Simulation summary

Formula	Space group	Functional	E_form [eV per atom]
TiMo2	#67	PET-OMat-S (machine-learned potential)	-0.02